Simulation summary

harmonic transition-state theory on RPBE//rev-vdW-DF2 predicts that the reaction PhEt* → cyclo[C(CHCH3)CHCHCHCHCH]* + H* on Ru(0001) (PhEt: ethylbenzene) has a log10 of the forward rate constant in s⁻¹ (200 °C) of 9.2, a log10 of the forward rate constant in s⁻¹ (300 °C) of 9.8, a log10 of the forward rate constant in s⁻¹ (400 °C) of 10.2, a log10 of the backward rate constant in s⁻¹ (300 °C, per site at unit coverages) of 7.1 and a log10 of the reaction probability per collision from the gas (300 °C) of -3.6.
harmonic transition-state theory on rev-vdW-DF2 predicts that acac(ads) + H<sub>2</sub>O(ads) → Hacac(ads) + OH(ads) on Mo(110) (Hacac: acetylacetone (enol), acac: acetylacetonate) (remark: this method missed its lab check on barriers) has a log10 of the forward rate constant in s⁻¹ (200 °C, per site at unit coverages) of 10.2, a log10 of the forward rate constant in s⁻¹ (300 °C, per site at unit coverages) of 10.3, a log10 of the forward rate constant in s⁻¹ (400 °C, per site at unit coverages) of 10.4 and a log10 of the backward rate constant in s⁻¹ (300 °C, per site at unit coverages) of 10.3.